Formula	Space group	Theory	Bulk modulus [GPa]
Pd3Ru3Ta2	Pmmm	r2SCAN	265